Simulation summary

Task: estimate the r²SCAN result for Al₂CoIr₂FeZr₂ (P4̄m2) (fixed Ti₂FeIr₂CoAl₂ cell).
Answer: magnetic moment 0.12 μB per atom

Q: What does HSE give for Rb2VBr2I4 (I4/mmm)?
A: The magnetic moment is 0.11 μB per atom.

Task: estimate the r²SCAN result for YRuF₆ (R3̄m) (fixed RuAuF₆ cell).
Answer: magnetic moment 0.12 μB per atom

Task: estimate the r²SCAN result for Au₂Co₅FeN₂ (I4/mmm).
Answer: magnetic moment 1.09 μB per atom

Task: estimate the HSE result for AlPt₄CoRu₂ (P4/mmm) (fixed Ru₂CoPt₄Cu cell).
Answer: magnetic moment 0.68 μB per atom

Q: What does mBEEF give for In₂Pu (Fd3̄m)?
A: The magnetic moment is 2.09 μB per atom.

Task: estimate the GGA-PBEsol result for Ru₂Ge (P6₃/mmc).
Answer: magnetic moment 0.26 μB per atom

Task: estimate the r²SCAN result for Al₅CoIr₄ (P4/mmm) (biaxially strained by -1.2% in the (001) plane).
Answer: magnetic moment 0.07 μB per atom

Q: What does LDA give for Pd₉Cr₂Ti (P4/mmm)?
A: The magnetic moment is 0.48 μB per atom.

Q: What does HSE06+D3(BJ) give for O (P4₁2₁2)?
A: The magnetic moment is 1.00 μB per atom.

Q: What does HSE give for D03 AlFe₃ (remark: doubtful: the cells may be in different spin or electronic states, so their differences needn't come from the stated change)?
A: The magnetic moment is 2.12 μB per atom.
When it is measured, the saturation moment per atom is 1.3 μB.

Task: estimate the GGA-PBEsol result for Cr₂IrAsO₈ (Cmmm).
Answer: magnetic moment 0.33 μB per atom